First-principles data

With RPBE//rev-vdW-DF2, we obtain for adsorbed CH3CH(CH3)NC(CH3)NC(CH2)CH3 on Cu(111) (remark: the same calculation in rev-vdW-DF2 missed its lab check) a formation energy referenced to gas-phase CH4, NH3 and H2 of 10.41 eV.